## In2CdGeAs4 in I-42m, substitutional Pb impurity at the Ge site, 1 in 4
GGA-PBEsol results
calculated gap between filled and empty levels: 0.000 eV

## CuCo2Ti3, (110) film, about 8 Å thick, with Ir for the outermost Co
GGA-PBEsol results
remark: doubtful
largest spin moment on one atom: 0.250 μB

## Pd2La3Si2N3 (100) in I4/mmm, 7.7 Å film
r²SCAN results
work function: 2.86 eV

## InGa3PSb3 in P1, (010) surface, 4.3 Å film
HSE results
calculated smallest direct gap: 2.010 eV

## Al3PtY3Si2 in P-62m
r²SCAN results
density of states within about 0.4 eV of the Fermi level: 0.355 states/eV per atom

## WMo2Ge6 in Immm
GGA-PBEsol results
energy of formation: -0.17 eV per atom

## Pd2LaMg10 in P-1, neutral Mg vacancy (8-fold site), 26-atom cell
GGA-PBEsol results
remark: doubtful: it relaxed to a cell whose proportions differ from the given one's by over 8%
density of states within about 0.4 eV of the Fermi level: 0.507 states/eV per atom

## Ni2Pt, (001) film, about 11 Å thick, with Fe for the outermost Ni
GGA-PBEsol results
remark: doubtful
net moment: 0.99 μB per atom

## Ru7Ir5 in P3m1
mBEEF results
remark: doubtful: it includes the strain energy of another functional's geometry
energy of formation: -0.01 eV per atom

## Zn4Ag8La in I4/mmm, substitutional Mg impurity at the Ag site (12-fold site), 6.25% Mg
GGA-PBEsol results
density of states within about 0.4 eV of the Fermi level: 0.408 states/eV per atom

## HgMgS2 in Pna2_1
PET-OMat-S (machine-learned potential) results
bulk modulus: 53 GPa

## In6Ni in P4/mmm, substitutional Pb impurity at the In site (site 3 of 3), 1 in 24
r2SCAN+SOC results
density of states within about 0.4 eV of the Fermi level: 0.482 states/eV per atom

## CdZn3Se2Te2 in R3m, neutral Te-on-Cd antisite, 32-atom cell, from the pure elements
r2SCAN+SOC results
remark: doubtful: it includes the strain energy of another functional's geometry
defect formation energy: 2.96 eV

## osmium ditelluride (OsTe2), (010) film, about 13 Å thick, with Se for the outermost Te
HSE12+SOC results
calculated band gap: 0.87 eV

## Zr3HfN4 (110) in P4/mmm, 4.5 Å film
r²SCAN results
surface energy: 1.58 J/m²

## AlZn2Pd6La3 (10-10) in P-3m1, 9.8 Å film
HSEsol results
density of states within about 0.2 eV of the Fermi level: 0.479 states/eV per atom